Hg2TcO2F4 in C2/m by r2SCAN+rVV10 => V/N 15.0 Å³ per atom
C10H18CuN2O8 in P21/c by HSE06 => largest absolute integrated magnetization in any Cu atomic sphere 0.79 Bohr magnetons
Ba6Y2Co4O15 in P2/c by r2SCAN+U => elastic constant C44 43.8 GPa, elastic constant C55 44.2 GPa, elastic constant C66 43.0 GPa, elastic constant C15 -0.3 GPa, elastic constant C25 2.9 GPa, elastic constant C35 -0.8 GPa
Fe3TiSn2(PO4)6 in R3 by r2SCAN+U shifted to the HSE06 gap => zero-frequency electronic refractive index 1.94, ε∞ 3.75, refractive index at 589 nm 2.01, double refraction at long wavelengths 0.105, birefringence at 589 nm 0.062, direct absorption edge (α = 1 μm⁻¹) 1.31 eV
Sc4IrTe in Pnma by r²SCAN => ωp 1.68 eV, root-mean-square Fermi velocity 1.77 ×10⁵ m/s, ρ0 × λ 34.5 ×10⁻¹⁶ Ω m², minimum unscreened plasma frequency 1.06 eV, maximum Drude plasma frequency 2.44 eV, ρ0λ along the best axis 17.6 ×10⁻¹⁶ Ω m²
LaAgSi2 in P21/m by r²SCAN => DOS at EF 0.33 per eV per atom
LiPbUCl6 in P-31c by r2SCAN+U => conduction-band effective mass parallel to the ab plane 1.7 mₑ, electron effective mass along the c axis 1.5 mₑ
Ca3Pt4Ge4 in Immm by r²SCAN => ωp 3.45 eV, root-mean-square Fermi velocity 4.50 ×10⁵ m/s, ρ0 × λ 19.7 ×10⁻¹⁶ Ω m², minimum unscreened plasma frequency 3.01 eV, maximum Drude plasma frequency 4.13 eV, ρ0λ along the best axis 13.6 ×10⁻¹⁶ Ω m²
Rb2Ca2BiP in P4mm by r2SCAN+rVV10 => electron occupation of the 3p subshell per phosphorus atom 4.9, occupied P 3p band center relative to the valence band maximum -0.81 eV
LiCo(CO3)(PO4) in P21 by r2SCAN+U => electron effective mass along the b axis 0.44 mₑ, effective electron mass at 3° to the a direction 11 mₑ
tyrrellite (CuCo2Se4) by r²SCAN => λ_dip (reflectance) 410 nm, minimum reflectance of the dip 40 %
La2NiAg in P21/m by r²SCAN => mean atoms-in-molecules (AIM) basin volume for La 25.3 Å³, mean atoms-in-molecules (AIM) basin volume for Ni 23.3 Å³, mean atoms-in-molecules (AIM) basin volume for Ag 29.6 Å³
HfPdAu4 in C2/m by r²SCAN => shear modulus 47.0 GPa, E 129 GPa, Poisson's ratio (μ) 0.37, ρ 17.2 g/cm^3, bulk modulus 170 GPa, A^U 0.92
Sr8Mn3RuO16 in I4/mmm by r2SCAN+U => ΔEf -2.67 eV/atom
Sc4RhGa12 in Im-3m by r²SCAN => DOS at EF 0.27 per eV per atom
Zr3NiIr2Al3 in P-62m by r²SCAN => bulk modulus 167 GPa